{"compound": "aqueous cleavage of the Si-O bond of Si(OSi(OH)3)F2-OSi(OH)3 (a cluster model of SiO2) by HF with H3O⁺", "system": "3 further explicit waters, etchant at 1 mol/L, its parts already together, associative path", "method": "LC-ωPBE-D3(BJ)/SMD//B3LYP-D4", "remark": "this method missed its lab check", "ΔG(separated reactants → reactant complex) at 25 °C [kJ/mol]": 18.8, "ΔG_TS1 referenced to the separate reactants (Si–F bond making and H transfer, T = 25 °C) [kJ/mol]": 52.1, "G(first intermediate, adduct) − G(separated reactants) at 25 °C [kJ/mol]": 26.3, "ΔG of the second intermediate vs. separated reactants (adduct, 25 °C) [kJ/mol]": 44.7, "ΔG of the product complex vs. separated reactants (25 °C) [kJ/mol]": 31.1}
{"compound": "aqueous cleavage of the B-O bond of B(OH)2-OSi(OH)3 (a cluster model of borosilicate glass) by water (helped by F⁻)", "system": "3 further explicit waters, etchant at 1 mol/L, associative path", "method": "ωB97M-V/C-PCM//B3LYP-D4", "remark": "this method missed its lab check", "ΔG(separated reactants → reactant complex) at 25 °C [kJ/mol]": -3.9, "Gibbs free energy of the first transition state (B-O bond formation) relative to the separated reactants at 25 °C [kJ/mol]": 23.1, "G(first intermediate, adduct) − G(separated reactants) at 25 °C [kJ/mol]": 21.1, "ΔG‡(TS2, H transfer) measured from the separated reactants at 25 °C [kJ/mol]": 28.7, "ΔG of the second intermediate vs. separated reactants (adduct, 25 °C) [kJ/mol]": 11.3, "free energy of the third transition state (B-O bond breaking with hydrogen transfer) with respect to the isolated reactants at 25 °C [kJ/mol]": 39.1}
{"compound": "aqueous cleavage of the Si-C bond of Si(OH)3-CH2OH (a cluster model of a low-k film, as made or after a plasma) by acid hydrolysis with H3O⁺", "system": "3 further explicit waters, etchant at 1 mol/L, dissociative path", "method": "ωB97M-V/SMD//B3LYP-D4", "remark": "this method missed its lab check; probably too high, as the hydronium must stay beside the bond", "ΔG(separated reactants → reactant complex) at 25 °C [kJ/mol]": 27.6, "Gibbs energy of the first transition state relative to the separated reactants (Si-C breaks and H transfer, 25 °C) [kJ/mol]": 186.8, "G_INT − ΣG(isolated reactants) at 25 °C for the bond-broken intermediate with the vacated site unoccupied [kJ/mol]": 120.2, "ΔG of the product complex vs. separated reactants (25 °C) [kJ/mol]": -82.2}
{"compound": "HF-induced Ti–N bond rupture in the oxidized titanium nitride surface model Ti(OH)3-NHTi(OH)3 under aqueous conditions", "system": "3 further explicit waters, etchant at 1 mol/L, a path on which the metal first binds the new group", "method": "PBE0-D3(BJ)/SMD//B3LYP-D4", "remark": "this method missed its lab check; includes the metal's uptake of water; the metal may hold too few waters; forms with a further bridge, which can be much lower, were left out", "ΔG(separated reactants → reactant complex) at 25 °C [kJ/mol]": -25.7, "Gibbs free energy of the first transition state (Ti-F bond formation) relative to the separated reactants at 25 °C [kJ/mol]": -11.9, "G(intermediate) − G(separated reactants) at 25 °C (bond intact, new non-aqua ligand on the metal) [kJ/mol]": -45.8, "ΔG(isolated reactants → transition state 2) for cleavage of the Ti–N bond at 25 °C [kJ/mol]": -29.8, "ΔG of the product complex vs. separated reactants (25 °C) [kJ/mol]": -103.0}
{"compound": "neutral hydrolysis of the Si–C bond of the SiC or SiCO model cluster Si(OH)3-CH2SiH3 in water", "system": "1 further explicit water, in pure water, direct path with no adduct", "method": "ωB97M-V/SMD//B3LYP-D4", "remark": "this method missed its lab check", "ΔG(separated reactants → reactant complex) at 25 °C [kJ/mol]": 13.5, "Gibbs energy of the transition state relative to the separated reactants (Si-O forms, Si-C breaks and H transfer, 25 °C) [kJ/mol]": 195.7, "ΔG of the product complex vs. separated reactants (25 °C) [kJ/mol]": -61.1}
{"compound": "splitting of Si(OH)3-OH at its Si-O bond by HF with water as the solvent", "system": "2 further explicit waters, etchant at 1 mol/L, associative path", "method": "ωB97M-V/SMD//B3LYP-D4", "remark": "this method missed its lab check", "ΔG(separated reactants → reactant complex) at 25 °C [kJ/mol]": 23.4, "free energy of TS1 with respect to the isolated reactants at 25 °C (Si–F formation with 2 H transfers) [kJ/mol]": 65.5, "G(first intermediate, adduct) − G(separated reactants) at 25 °C [kJ/mol]": 53.7, "ΔG of the second intermediate vs. separated reactants (adduct, 25 °C) [kJ/mol]": 22.2, "G(TS3, Si-O breaking) − ΣG(isolated reactants) at 25 °C [kJ/mol]": 23.3, "ΔG of the product complex vs. separated reactants (25 °C) [kJ/mol]": -3.3}
{"compound": "Si–Si oxidation reaction between the HO2⁻ anion and the SiH2(SiH3)–SiH3 molecular cluster model of silicon in water", "system": "3 further explicit waters, etchant at 1 mol/L, multistep oxidation", "method": "ωB97M-V/C-PCM//B3LYP-D4", "remark": "this method missed its lab check", "ΔG(separated reactants → reactant complex) at 25 °C [kJ/mol]": 24.4, "Gibbs free energy of the first transition state (Si-O bond formation) relative to the separated reactants at 25 °C [kJ/mol]": 25.1, "intermediate Gibbs free energy w.r.t. reactants at infinite separation (unbroken bond, 25 °C) [kJ/mol]": 14.2, "Gibbs free energy of TS2 (Si–O bond formation, Si–Si and O–O bond cleavage) relative to the separated reactants at 25 °C [kJ/mol]": 42.4, "ΔG of the product complex vs. separated reactants (25 °C) [kJ/mol]": -498.2}
{"compound": "Si(SiH3)(OH)2-SiH3 + H2O (aqueous Si–Si cleavage assisted by H2NCH2CH2NH2, Si cluster model)", "system": "3 further explicit waters, etchant at 1 mol/L, associative path", "method": "ωB97M-V/C-PCM//B3LYP-D4", "remark": "this method missed its lab check", "ΔG(separated reactants → reactant complex) at 25 °C [kJ/mol]": 5.8, "free energy of TS1 with respect to the isolated reactants at 25 °C (Si–O formation with 2 H transfers) [kJ/mol]": 52.7, "G(first intermediate, adduct) − G(separated reactants) at 25 °C [kJ/mol]": 23.9, "Gibbs energy change from the separated reactants to transition state 2 (Si–Si bond scission) at 25 °C [kJ/mol]": 27.0, "Gibbs energy of the 2nd intermediate with respect to the infinitely separated reactants at 25 °C (bond ruptured, new group attached to the centre) [kJ/mol]": -2.0, "free energy of the third activated complex (H transfer) relative to the sum of the individual reactant free energies at 25 °C [kJ/mol]": 1.1}
{"compound": "aqueous-phase scission of the germanium–silicon bond in Ge(GeH3)(SiH3)(OH)-SiH3 (a molecular model for SiGe) by the OH⁻ ion", "system": "3 further explicit waters, etchant at 1 mol/L, associative path", "method": "LC-ωPBE-D3(BJ)/SMD//B3LYP-D4", "remark": "this method missed its lab check", "ΔG(separated reactants → reactant complex) at 25 °C [kJ/mol]": 13.9, "ΔG_TS1 referenced to the separate reactants (Ge–O bond making and H transfer, T = 25 °C) [kJ/mol]": 35.6, "G(first intermediate, adduct) − G(separated reactants) at 25 °C [kJ/mol]": 33.7, "Gibbs energy of the 2nd intermediate with respect to the infinitely separated reactants at 25 °C (bond ruptured, new group attached to the centre) [kJ/mol]": 92.8, "free energy of the third activated complex (H transfer) relative to the sum of the individual reactant free energies at 25 °C [kJ/mol]": 99.7, "ΔG of the product complex vs. separated reactants (25 °C) [kJ/mol]": 11.0}
{"compound": "silicon–hydrogen bond hydrolysis in SiF3-H by liquid water", "system": "3 further explicit waters, in pure water, associative path", "method": "r2SCAN-D4/SMD//B3LYP-D4", "remark": "this method missed its lab check", "ΔG(separated reactants → reactant complex) at 25 °C [kJ/mol]": 22.7, "G(first intermediate, adduct) − G(separated reactants) at 25 °C [kJ/mol]": 1.2, "ΔG of the second intermediate vs. separated reactants (adduct, 25 °C) [kJ/mol]": 2.1, "Gibbs energy of the third transition state relative to the separated reactants (Si-H breaks and 2 H transfers, 25 °C) [kJ/mol]": 40.9, "ΔG of the product complex vs. separated reactants (25 °C) [kJ/mol]": -81.8}
{"compound": "the aqueous cleavage of the Sn-O bond of Sn(OH)3-OIn(OH)2(H2O) (a cluster model of an oxide of In, Ga, Zn or Sn, such as IGZO or ITO) by HF2⁻", "system": "3 further explicit waters, etchant at 1 mol/L, a path on which the metal first binds the new group", "method": "r2SCAN-D4/SMD//B3LYP-D4", "remark": "this method missed its lab check; includes the metal's uptake of water; the metal may hold too few waters; forms with a further bridge, which can be much lower, were left out", "ΔG(separated reactants → reactant complex) at 25 °C [kJ/mol]": -86.7, "ΔG_TS1 referenced to the separate reactants (Sn–F bond making and H transfer, T = 25 °C) [kJ/mol]": -73.0, "free energy of intermediate 1 (bond not yet cleaved, new ligand other than water bound to the metal) at 25 °C with respect to the separated reactants [kJ/mol]": -126.6, "Gibbs energy of the Sn–F bond-forming transition state (TS2) at 25 °C measured from the reactants at infinite separation [kJ/mol]": -78.3, "ΔG of the second intermediate vs. separated reactants (bond intact, new ligand other than H2O on the metal, 25 °C) [kJ/mol]": -143.9, "G(TS3, Sn-O breaking) − ΣG(isolated reactants) at 25 °C [kJ/mol]": -88.7}
{"compound": "cleavage of the Si–C bond in SiF3-CH3, a molecular model of low-k organosilicate glass, by the OH⁻ ion in water", "system": "4 further explicit waters, etchant at 1 mol/L, associative path", "method": "r2SCAN-D4/SMD//B3LYP-D4", "remark": "this method missed its lab check", "ΔG(separated reactants → reactant complex) at 25 °C [kJ/mol]": 31.8, "G(first intermediate, adduct) − G(separated reactants) at 25 °C [kJ/mol]": -39.3, "Gibbs energy of the Si–O bond-forming transition state (TS2) at 25 °C measured from the reactants at infinite separation [kJ/mol]": 5.4, "ΔG of the second intermediate vs. separated reactants (adduct, 25 °C) [kJ/mol]": 1.2, "Gibbs energy of the third transition state relative to the separated reactants (Si-C breaks and H transfer, 25 °C) [kJ/mol]": 84.8, "ΔG of the product complex vs. separated reactants (25 °C) [kJ/mol]": -146.2}
{"compound": "aqueous cleavage of the Hf-O bond of Hf(OH)3-OZr(OH)3 (a cluster model of doped or mixed HfO2) by water", "system": "3 further explicit waters, in pure water, hydrolysis", "method": "LC-ωPBE-D3(BJ)/SMD//B3LYP-D4", "remark": "this method missed its lab check; includes the metal's uptake of water; the metal may hold too few waters; forms with a further bridge, which can be much lower, were left out", "ΔG(separated reactants → reactant complex) at 25 °C [kJ/mol]": -77.7, "ΔGTS relative to the free reactants for Hf–O bond scission at 25 °C [kJ/mol]": -17.7, "ΔG of the product complex vs. separated reactants (25 °C) [kJ/mol]": -25.9}
{"compound": "the aqueous cleavage of the Ga-O bond of Ga(OH)2(H2O)-OSn(OH)3 (a cluster model of an oxide of In, Ga, Zn or Sn, such as IGZO or ITO) by HCl", "system": "3 further explicit waters, etchant at 1 mol/L, its parts already together, a path on which the metal first binds the new group", "method": "r2SCAN-D4/SMD//B3LYP-D4", "remark": "this method missed its lab check; includes the metal's uptake of water; the metal may hold too few waters; forms with a further bridge, which can be much lower, were left out", "ΔG(separated reactants → reactant complex) at 25 °C [kJ/mol]": -97.5, "ΔG_TS1 referenced to the separate reactants (Ga–Cl bond making and H transfer, T = 25 °C) [kJ/mol]": -87.2, "G(intermediate) − G(separated reactants) at 25 °C (bond intact, new non-aqua ligand on the metal) [kJ/mol]": -106.6, "ΔG of the product complex vs. separated reactants (25 °C) [kJ/mol]": -102.8}
{"compound": "Si-N bond-breaking reaction in wet etching of silicon nitride by aqueous F⁻ (cluster model Si(NHSiH3)2(OH)-NHSiH3)", "system": "3 further explicit waters, etchant at 1 mol/L, associative path", "method": "ωB97M-V/C-PCM//B3LYP-D4", "remark": "this method missed its lab check", "ΔG(separated reactants → reactant complex) at 25 °C [kJ/mol]": 20.9, "Gibbs free energy of the first transition state (Si-F bond formation) relative to the separated reactants at 25 °C [kJ/mol]": 48.9, "G(first intermediate, adduct) − G(separated reactants) at 25 °C [kJ/mol]": 25.0, "ΔG of the second intermediate vs. separated reactants (adduct, 25 °C) [kJ/mol]": 64.8, "ΔG of the product complex vs. separated reactants (25 °C) [kJ/mol]": 7.6}
{"compound": "aqueous cleavage of the Si-N bond of Si(SiH3)(NH2)2-NHSiH3 (a cluster model of silicon-rich nitride) by HF with H3O⁺", "system": "3 further explicit waters, etchant at 1 mol/L, its parts already together, associative path", "method": "ωB97M-V/SMD//B3LYP-D4", "remark": "this method missed its lab check", "ΔG(separated reactants → reactant complex) at 25 °C [kJ/mol]": -21.7, "G(first intermediate, adduct) − G(separated reactants) at 25 °C [kJ/mol]": -99.4, "Gibbs energy of the Si–O bond-forming transition state (TS2) at 25 °C measured from the reactants at infinite separation [kJ/mol]": -72.2, "ΔG of the second intermediate vs. separated reactants (adduct, 25 °C) [kJ/mol]": -79.4, "Int3 adduct free energy vs. free reactants (25 °C) [kJ/mol]": -66.7, "ΔG(TS4) vs. separated reactants (2 H transfers, 25 °C) [kJ/mol]": -64.0}
{"compound": "HF-mediated Si–N bond cleavage in the Si(NH2)F2-NHSiH3 cluster model of SiN_x in water", "system": "3 further explicit waters, etchant at 1 mol/L, associative path", "method": "r2SCAN-D4/SMD//B3LYP-D4", "remark": "this method missed its lab check", "ΔG(separated reactants → reactant complex) at 25 °C [kJ/mol]": 17.8, "free energy of TS1 with respect to the isolated reactants at 25 °C (Si–F formation with 4 H transfers) [kJ/mol]": 31.0, "G(first intermediate, adduct) − G(separated reactants) at 25 °C [kJ/mol]": -48.7, "Gibbs energy of the Si–O bond-forming transition state (TS2) at 25 °C measured from the reactants at infinite separation [kJ/mol]": -20.4, "ΔG of the second intermediate vs. separated reactants (adduct, 25 °C) [kJ/mol]": -35.5, "Gibbs free energy of TS3 (3 H transfers) relative to the separated reactants at 25 °C [kJ/mol]": -31.9}
{"compound": "aqueous cleavage of the Si-N bond of SiH3-NHSiH3 (a cluster model of hydrogen-rich nitride or polysilazane) by F⁻", "system": "3 further explicit waters, etchant at 1 mol/L, associative path", "method": "PBE0-D3(BJ)/SMD//B3LYP-D4", "remark": "this method missed its lab check", "ΔG(separated reactants → reactant complex) at 25 °C [kJ/mol]": 22.1, "Gibbs free energy of the first transition state (Si-F bond formation) relative to the separated reactants at 25 °C [kJ/mol]": 46.2, "G(first intermediate, adduct) − G(separated reactants) at 25 °C [kJ/mol]": 42.9, "ΔG‡(TS2, H transfer) measured from the separated reactants at 25 °C [kJ/mol]": 58.8, "ΔG of the second intermediate vs. separated reactants (adduct, 25 °C) [kJ/mol]": 49.6, "ΔG of the product complex vs. separated reactants (25 °C) [kJ/mol]": 16.8}
{"compound": "aq. HO2⁻ oxidation of SiH2(OH)-GeH3 (Si-Ge bond, cluster model for SiGe)", "system": "3 further explicit waters, etchant at 1 mol/L, multistep oxidation", "method": "ωB97M-V/C-PCM//B3LYP-D4", "remark": "this method missed its lab check", "ΔG(separated reactants → reactant complex) at 25 °C [kJ/mol]": -16.8, "Gibbs free energy of the first transition state (Si-O bond formation) relative to the separated reactants at 25 °C [kJ/mol]": 14.3, "Gibbs free energy change for forming the intermediate adduct from the separated reactants at 25 °C [kJ/mol]": -11.4, "ΔG(TS2) vs. separated reactants (Ge–O forming, Si–Ge and O–O breaking, H transfer, 25 °C) [kJ/mol]": 3.6, "ΔG of the product complex vs. separated reactants (25 °C) [kJ/mol]": -459.6}
{"compound": "aqueous cleavage of the Ti-N bond of Ti(OH)3-NHTi(OH)3 (a cluster model of the oxidised surface of a nitride of Ti) by acetic acid", "system": "3 further explicit waters, etchant at 1 mol/L, a path on which the metal first binds the new group", "method": "ωB97M-V/C-PCM//B3LYP-D4", "remark": "this method missed its lab check; includes the metal's uptake of water; the metal may hold too few waters; forms with a further bridge, which can be much lower, were left out", "ΔG(separated reactants → reactant complex) at 25 °C [kJ/mol]": -22.8, "Gibbs free energy of the first transition state (Ti-O bond formation) relative to the separated reactants at 25 °C [kJ/mol]": -6.1, "G(intermediate) − G(separated reactants) at 25 °C (bond intact, new non-aqua ligand on the metal) [kJ/mol]": -22.8, "ΔG(isolated reactants → transition state 2) for cleavage of the Ti–N bond at 25 °C [kJ/mol]": -23.0, "ΔG of the product complex vs. separated reactants (25 °C) [kJ/mol]": -75.5}
{"compound": "the aqueous cleavage of the Si-O bond of Si(OCH3)2(CH2CH2CH3)-OCH3 by OH⁻", "system": "3 further explicit waters, etchant at 1 mol/L, associative path", "method": "LC-ωPBE-D3(BJ)/SMD//B3LYP-D4", "remark": "this method missed its lab check", "ΔG(separated reactants → reactant complex) at 25 °C [kJ/mol]": 41.6, "Gibbs free energy of the first transition state (Si-O bond formation) relative to the separated reactants at 25 °C [kJ/mol]": 88.2, "Gibbs free energy change for forming the intermediate adduct from the separated reactants at 25 °C [kJ/mol]": 41.7, "G_rel of transition state 2 (H transfer and Si–O bond rupture, 25 °C, zero at the isolated reactants) [kJ/mol]": 66.3, "ΔG of the product complex vs. separated reactants (25 °C) [kJ/mol]": 1.4}
{"compound": "aqueous Ge(SiH3)(OH)2-SiH3 + F⁻ reaction (Ge–Si cleavage, SiGe cluster model)", "system": "1 further explicit water, etchant at 1 mol/L, associative path", "method": "r2SCAN-D4/SMD//B3LYP-D4", "remark": "this method missed its lab check; with so few waters the separated reactants lie too high, so the etchant seems too reactive", "ΔG(separated reactants → reactant complex) at 25 °C [kJ/mol]": -12.7, "Gibbs free energy of the first transition state (Ge-F bond formation) relative to the separated reactants at 25 °C [kJ/mol]": 4.3, "G(first intermediate, adduct) − G(separated reactants) at 25 °C [kJ/mol]": -7.4, "ΔG(isolated reactants → transition state 2) for cleavage of the Ge–Si bond at 25 °C [kJ/mol]": 75.2, "Gibbs energy of the 2nd intermediate with respect to the infinitely separated reactants at 25 °C (bond ruptured, new group attached to the centre) [kJ/mol]": 71.4, "free energy of the third activated complex (H transfer) relative to the sum of the individual reactant free energies at 25 °C [kJ/mol]": 70.8}
{"compound": "HF-induced Si–Si bond scission in the silicon model cluster Si(SiH3)3–SiH3 in the aqueous phase", "system": "3 further explicit waters, etchant at 1 mol/L, associative path", "method": "ωB97M-V/SMD//B3LYP-D4", "remark": "this method missed its lab check", "ΔG(separated reactants → reactant complex) at 25 °C [kJ/mol]": 31.9, "Gibbs free energy of the first transition state (Si-F bond formation) relative to the separated reactants at 25 °C [kJ/mol]": 127.8, "Gibbs free energy change for forming the intermediate adduct from the separated reactants at 25 °C [kJ/mol]": 105.8, "ΔG‡ of TS2 for Si–Si scission with 2 H transfers at 25 °C, measured from the separated reactants [kJ/mol]": 142.1, "ΔG of the product complex vs. separated reactants (25 °C) [kJ/mol]": -27.5}
{"compound": "neutral B–N bond hydrolysis in B(OH)2–NHSiH3 (SiBN cluster model) in water", "system": "3 further explicit waters, in pure water, associative path", "method": "LC-ωPBE-D3(BJ)/SMD//B3LYP-D4", "remark": "this method missed its lab check", "ΔG(separated reactants → reactant complex) at 25 °C [kJ/mol]": 16.8, "G(first intermediate, adduct) − G(separated reactants) at 25 °C [kJ/mol]": 64.0, "relative Gibbs energy of TS2 (3 H transfers, 25 °C, separated reactants = 0) [kJ/mol]": 76.7, "ΔG of the second intermediate vs. separated reactants (adduct, 25 °C) [kJ/mol]": 17.4, "G(TS3, B-N breaking) − ΣG(isolated reactants) at 25 °C [kJ/mol]": 31.3, "ΔG of the product complex vs. separated reactants (25 °C) [kJ/mol]": -2.4}
{"compound": "oxidation of the Si–Sn bond in the SiGeSn cluster model Si(OH)3-SnH3 by H2O2 in aqueous solution", "system": "3 further explicit waters, etchant at 1 mol/L, multistep oxidation", "method": "PBE0-D3(BJ)/SMD//B3LYP-D4", "remark": "this method missed its lab check", "ΔG(separated reactants → reactant complex) at 25 °C [kJ/mol]": 18.2, "G(first intermediate, adduct) − G(separated reactants) at 25 °C [kJ/mol]": 57.5, "G_rel of transition state 2 (H transfer and Si–Sn bond rupture, 25 °C, zero at the isolated reactants) [kJ/mol]": 62.9, "Gibbs energy of the 2nd intermediate with respect to the infinitely separated reactants at 25 °C (bond ruptured, new group attached to the centre) [kJ/mol]": 31.1, "Gibbs energy of the third transition state relative to the separated reactants (Sn-O forms, O-O breaks and H transfer, 25 °C) [kJ/mol]": 60.3, "ΔG of the product complex vs. separated reactants (25 °C) [kJ/mol]": -442.0}
{"compound": "aqueous Al(OH)2(H2O)-OAl(OH)2(H2O) + Cl⁻ reaction (Al–O cleavage, Al2O3 cluster model)", "system": "3 further explicit waters, etchant at 1 mol/L, a path on which the metal first binds the new group", "method": "ωB97M-V/SMD//B3LYP-D4", "remark": "this method missed its lab check; includes the metal's uptake of water; the metal may hold too few waters; forms with a further bridge, which can be much lower, were left out", "ΔG(separated reactants → reactant complex) at 25 °C [kJ/mol]": -7.1, "Gibbs free energy of the first transition state (Al-Cl bond formation) relative to the separated reactants at 25 °C [kJ/mol]": 7.9, "G(intermediate) − G(separated reactants) at 25 °C (bond intact, new non-aqua ligand on the metal) [kJ/mol]": 4.8, "ΔG(isolated reactants → transition state 2) for cleavage of the Al–O bond at 25 °C [kJ/mol]": 34.9, "ΔG of the product complex vs. separated reactants (25 °C) [kJ/mol]": 19.4}
{"compound": "combined attack of HF and H3O⁺ on a Si(OH)F2-OSiH3 cluster representing SiO2 with Si–O bond rupture in aqueous medium", "system": "3 further explicit waters, etchant at 1 mol/L, its parts already together, associative path", "method": "PBE0-D3(BJ)/SMD//B3LYP-D4", "remark": "this method missed its lab check", "ΔG(separated reactants → reactant complex) at 25 °C [kJ/mol]": 26.9, "ΔG_TS1 referenced to the separate reactants (Si–F bond making and H transfer, T = 25 °C) [kJ/mol]": 52.1, "G(first intermediate, adduct) − G(separated reactants) at 25 °C [kJ/mol]": 30.0, "ΔG‡(TS2, H transfer) measured from the separated reactants at 25 °C [kJ/mol]": 35.7, "ΔG of the second intermediate vs. separated reactants (adduct, 25 °C) [kJ/mol]": 28.4, "G(TS3, Si-O breaking) − ΣG(isolated reactants) at 25 °C [kJ/mol]": 39.1}
{"compound": "Si–N bond-breaking reaction between HF2⁻ and a cluster mimicking silicon nitride (Si(NH2)(OH)2-N(SiH3)2) under aqueous conditions", "system": "3 further explicit waters, etchant at 1 mol/L, associative path", "method": "ωB97M-V/SMD//B3LYP-D4", "remark": "this method missed its lab check", "ΔG(separated reactants → reactant complex) at 25 °C [kJ/mol]": 9.1, "Gibbs free energy of the first transition state (Si-F bond formation) relative to the separated reactants at 25 °C [kJ/mol]": 37.9, "G(first intermediate, adduct) − G(separated reactants) at 25 °C [kJ/mol]": -11.1, "Gibbs energy of the Si–F bond-forming transition state (TS2) at 25 °C measured from the reactants at infinite separation [kJ/mol]": 14.0, "ΔG of the second intermediate vs. separated reactants (adduct, 25 °C) [kJ/mol]": -25.8, "Int3 adduct free energy vs. free reactants (25 °C) [kJ/mol]": 33.4}
{"compound": "the aqueous cleavage of the Si-O bond of Si(OH)3-OAs(OH)2 (a cluster model of arsenic-doped oxide) by water", "system": "3 further explicit waters, in pure water, associative path", "method": "r2SCAN-D4/SMD//B3LYP-D4", "remark": "this method missed its lab check", "ΔG(separated reactants → reactant complex) at 25 °C [kJ/mol]": -0.8, "Gibbs free energy of the first transition state (Si-O bond formation) relative to the separated reactants at 25 °C [kJ/mol]": 49.9, "G(first intermediate, adduct) − G(separated reactants) at 25 °C [kJ/mol]": 44.0, "ΔG of the second intermediate vs. separated reactants (adduct, 25 °C) [kJ/mol]": 62.0, "free energy of the third transition state (Si-O bond breaking with hydrogen transfer) with respect to the isolated reactants at 25 °C [kJ/mol]": 67.4, "ΔG of the product complex vs. separated reactants (25 °C) [kJ/mol]": 2.8}
{"compound": "Si–Si oxidation reaction between the HO2⁻ anion and the SiH(SiH3)(OH)–SiH3 molecular cluster model of silicon in water", "system": "3 further explicit waters, etchant at 1 mol/L, multistep oxidation", "method": "ωB97M-V/SMD//B3LYP-D4", "remark": "this method missed its lab check", "ΔG(separated reactants → reactant complex) at 25 °C [kJ/mol]": -14.0, "Gibbs free energy of the first transition state (Si-O bond formation) relative to the separated reactants at 25 °C [kJ/mol]": 14.2, "Gibbs free energy change for forming the intermediate adduct from the separated reactants at 25 °C [kJ/mol]": 1.3, "free energy of the second transition state (Si–O bond forming, Si–Si and O–O bonds breaking, hydrogen transfer) with respect to the isolated reactants at 25 °C [kJ/mol]": 14.8, "ΔG of the product complex vs. separated reactants (25 °C) [kJ/mol]": -544.1}
{"compound": "the aqueous cleavage of the Si-F bond of Si(OSiH3)3-F (a cluster model of fluorinated SiO2) by water", "system": "3 further explicit waters, in pure water, associative path", "method": "ωB97M-V/SMD//B3LYP-D4", "remark": "this method missed its lab check", "ΔG(separated reactants → reactant complex) at 25 °C [kJ/mol]": 21.4, "Gibbs free energy of the first transition state (Si-O bond formation) relative to the separated reactants at 25 °C [kJ/mol]": 44.7, "G(first intermediate, adduct) − G(separated reactants) at 25 °C [kJ/mol]": 39.8, "relative Gibbs energy of TS2 (3 H transfers, 25 °C, separated reactants = 0) [kJ/mol]": 58.5, "ΔG of the second intermediate vs. separated reactants (adduct, 25 °C) [kJ/mol]": 49.8, "Int3 adduct free energy vs. free reactants (25 °C) [kJ/mol]": 61.0}
{"compound": "the aqueous cleavage of the Si-N bond of Si(NHSiH3)2(OH)-NHSiH3 (a cluster model of silicon nitride) by HF with acetic acid", "system": "3 further explicit waters, etchant at 1 mol/L, its parts already together, associative path", "method": "ωB97M-V/C-PCM//B3LYP-D4", "remark": "this method missed its lab check", "ΔG(separated reactants → reactant complex) at 25 °C [kJ/mol]": 28.7, "Gibbs free energy of the first transition state (Si-F bond formation) relative to the separated reactants at 25 °C [kJ/mol]": 43.1, "Gibbs free energy change for forming the intermediate adduct from the separated reactants at 25 °C [kJ/mol]": -3.0, "ΔG(isolated reactants → transition state 2) for cleavage of the Si–N bond at 25 °C [kJ/mol]": -3.0, "ΔG of the product complex vs. separated reactants (25 °C) [kJ/mol]": -18.3}